| Crystal | Case | Theory | Remark | Result |
|---|---|---|---|---|
| bare Ru(0001) slab | RuO4 adsorbed on a full inhibitor layer of butyltrihydroxysilane (bound by Si(nBu)(OH)3 → SiC4H11O3* + ½ H2; 5.1 per nm²), 1.57 nm² cell, gas at 10 Pa | transition-state theory on r2SCAN+rVV10 | not checked against measurements; the adsorbed precursor is ionized, so this holds only at about one per cell; with estimated vibrations | log10(equilibrium coverage) of the molecularly adsorbed species at 250 °C, as a fraction of sites and with reactions neglected -2.6 |
| bare W(110) slab | reaction WCl5 → WCl4* + Cl* at a full inhibitor layer of aniline (bound by aniline → C6H6N* + ½ H2; 2.7 per nm²), 1.48 nm² cell, gas at 10 Pa | transition-state theory on r2SCAN+rVV10 | not checked against measurements; may include the layer's own decomposition; other bonds change too; the adsorbed precursor is ionized, so this holds only at about one per cell; the product can fall back, so it assumes a further step that takes 1 s; with estimated vibrations | log10(r_net / s⁻¹) per site at 250 °C, competing reactions neglected 4.1; log10(r_net / s⁻¹) per site at 400 °C, competing reactions neglected 4.0 |
| a-HfO₂ with an OH site density of 6.7 sites/nm² | reaction O-H* + Hf(NO3)4 → O-Hf(NO3)3* + HNO3 at a full inhibitor layer of (dimethylamino)trimethylsilane (bound by SiMe3(NMe2) + H* → SiC3H9* + C2H7N; 2.5 per nm²), 1.19 nm² cell, gas at 10 Pa | transition-state theory on HSE06-D3(BJ)//r2SCAN+rVV10 | not checked against measurements; from a constrained structure, not a true saddle; one patch of a glass that a learned potential made; with estimated vibrations | log10(r_net / s⁻¹) per site at 150 °C, competing reactions neglected -11.0; log10(r_net / s⁻¹) per site at 250 °C, competing reactions neglected -9.6; log10(r_net / s⁻¹) per site at 350 °C, competing reactions neglected -8.7 |
| SiOCH, modeled as methylated amorphous SiO₂ with 2.8 Si-CH₃ and 1.4 OH per nm² | tricarbonyl(trimethylenemethane)ruthenium adsorbed on a full inhibitor layer of 1,3-diisopropylimidazol-2-ylidene (bound by IiPr + H* → C9H17N2*; 0.7 per nm²), 1.45 nm² cell | transition-state theory on optB88-vdW//r2SCAN+rVV10 | not checked against measurements; one patch of a glass that a learned potential made; the slab may have a lower form; with estimated vibrations | log10 of the molecular desorption rate constant in s⁻¹ at 150 °C 9.8; log10 of the molecular desorption rate constant in s⁻¹ at 250 °C 11.3; log10 of the molecular desorption rate constant in s⁻¹ at 350 °C 12.3 |
| half-monolayer Cl adsorbed in the fourfold hollows of Cu(100) (c(2×2) overlayer) | Mo(CO)6 adsorbed, 1.01 nm² cell | transition-state theory on r2SCAN+rVV10 | not checked against measurements | log10 of the molecular desorption rate constant in s⁻¹ at 150 °C 12.9 |
| bare TiN(100) | reaction Ru(acac)2(CO)2 → Ru(acac)(CO)2* + acac* (Ru(acac)2(CO)2 = bis(acetylacetonato)dicarbonylruthenium), 1.78 nm² cell | r2SCAN+rVV10 | this method missed its lab check on barriers; from a constrained structure, not a true saddle; the adsorbed molecule has a nearly broken bond | transition-state energy relative to the adsorbed state 3.84 eV |
| bare Rh(111) slab | reaction SiMe3(NMe2) → C5H14NSi* + H* (by C-H scission; SiMe3(NMe2) = (dimethylamino)trimethylsilane), 0.99 nm² cell | rev-vdW-DF2//r2SCAN+rVV10 | not checked against measurements; its electronic state is in doubt; r2SCAN+rVV10's magnetism here may be an artefact | ΔE_rxn (separated reactants → adsorbed products, surface annealed) -1.50 eV |
| disordered RuO2 layer on Ru(0001), with 3.8 OH per nm² (a model of ruthenium's native oxide) | reaction C4H9S* + H2O → BuSH + OH* at a full inhibitor layer of butanethiol (bound by BuSH + OH* → C4H9S* + H2O; 3.8 per nm²), 1.57 nm² cell, gas at 10 Pa | transition-state theory on rev-vdW-DF2//r2SCAN+rVV10 | r2SCAN+rVV10 missed its lab check on layers' densities and losses; a higher saddle may lie on the way; a structure isn't fully relaxed; its electronic state is in doubt; one patch of a glass that a learned potential made | Arrhenius parameter E_a for the rate constant from the adsorbed state at 250 °C 1.82 eV; log10 of the rate constant from the adsorbed state in s⁻¹ at 250 °C -3.4; log10 γ (γ = reaction probability per collision) at 250 °C -14.5 |
| Si(100)-(2×1), with one NH2 and one H on each dimer, and every NH2 on the same side of the row | reaction N-H* + Hf(NEtMe)4 → N-Hf(NEtMe)3* + HNEtMe (Hf(NEtMe)4 = tetrakis(ethylmethylamido)hafnium), 1.18 nm² cell | ωB97M-V//r2SCAN+rVV10 | not checked against measurements | E(adsorbed products) − E(separated reactants) -1.49 eV; overall reaction energy, separated reactants to separated products -0.67 eV; energy cost of desorbing the volatile by-product 0.83 eV |
| hydroxylated (0001) face of hexagonal La₂O₃ at an areal OH density of 10.0 nm⁻² | reaction MoCl5 → MoCl4* + Cl* at a full inhibitor layer of aniline (bound by aniline + OH* → C6H6N* + H2O; 3.3 per nm²), less one molecule per cell,, 1.20 nm² cell, gas at 10 Pa | transition-state theory on rev-vdW-DF2//r2SCAN+rVV10 | not checked against measurements; a surface atom is drawn up, over an unknown barrier; from a constrained structure, not a true saddle; other bonds change too; the slab has a lower form; the surface has many forms, and lower ones may exist; with estimated vibrations | log10 γ (γ = reaction probability per collision) at 400 °C 0.0 |
| bare β-Mo2N(001) | MoO2Cl2 adsorbed, 1.44 nm² cell | r2SCAN+rVV10 | not checked against measurements; r2SCAN+rVV10's magnetism here may be an artefact; the slab has a lower form | energy change on adsorption of the intact molecule (negative if bound) -5.79 eV |
| amorphous MoO₃ with 4.1 OH/nm² (model of the native oxide on Mo) | reaction Ru(EtCp)2 → C14H17Ru* + H* (by C-H scission; Ru(EtCp)2 = bis(ethylcyclopentadienyl)ruthenium) at a full inhibitor layer of pyridine (bound by pyridine → C5H4N* + H*; 2.0 per nm²), 1.46 nm² cell | HSE06-D3(BJ)//r2SCAN+rVV10 | not checked against measurements; a higher saddle may lie on the way; a structure isn't fully relaxed; from a constrained structure, not a true saddle; its electronic state is in doubt; one patch of a glass that a learned potential made | transition-state energy referenced to the reactants at infinite separation 2.64 eV; transition-state energy relative to the adsorbed state 3.53 eV; transition-state destabilization by the inhibitor (positive if raised), inhibited minus uninhibited surface at their respective best sites 2.65 eV |
| a-TiO₂ with an OH site density of 4.1 sites/nm² | TiCl4 adsorbed on a full inhibitor layer of acetylacetone (enol) (bound by Hacac + OH* → C5H7O2* + H2O; 2.0 per nm²), less one molecule per cell,, 1.46 nm² cell | transition-state theory on ωB97M-V//r2SCAN+rVV10 | not checked against measurements; a better pose may have been missed; one patch of a glass that a learned potential made; with estimated vibrations | Arrhenius activation energy of molecular desorption at 250 °C 1.01 eV; log10 of the molecular desorption rate constant in s⁻¹ at 150 °C 5.3; log10 of the molecular desorption rate constant in s⁻¹ at 250 °C 7.6; log10 of the molecular desorption rate constant in s⁻¹ at 350 °C 9.1 |
| amorphous Si3N4 with 4.3 NH2 and 4.3 NH per nm² | MoO2Cl2 adsorbed on a full inhibitor layer of octylphosphonic acid (bound by OctPO3H2 + NH2* → PC8H18O3* + NH3; 4.3 per nm²), 1.16 nm² cell | r2SCAN+rVV10 | not checked against measurements; one patch of a glass that a learned potential made; the slab has a lower form | energy change on adsorption of the intact molecule (negative if bound) -0.39 eV |
| bare NiAl(110) | reaction HfCp(NMe2)3 → Hf(NMe2)3* + C5H5* (HfCp(NMe2)3 = (cyclopentadienyl)tris(dimethylamido)hafnium), 0.92 nm² cell | r2SCAN+rVV10 | this method missed its lab check on barriers; a lower path may exist; crowded by its periodic images | transition-state energy relative to the adsorbed state 2.02 eV; transition-state energy referenced to the reactants at infinite separation 0.56 eV |
| hydroxyl-covered wurtzite ZnO(0001) (bridging OH coverage 5.6 nm⁻²) | reaction O-H* + Ru(EtCp)2 → O-Ru(EtCp)* + EtCpH (Ru(EtCp)2 = bis(ethylcyclopentadienyl)ruthenium) at a full inhibitor layer of aniline (bound by aniline + OH* → C6H6N* + H2O; 4.9 per nm²), 1.44 nm² cell | optB88-vdW//r2SCAN+rVV10 | not checked against measurements; from a constrained structure, not a true saddle; the polar slab has an unscreened field | transition-state energy referenced to the reactants at infinite separation 8.83 eV; transition-state energy relative to the adsorbed state 9.81 eV; transition-state destabilization by the inhibitor (positive if raised), inhibited minus uninhibited surface at their respective best sites 8.23 eV |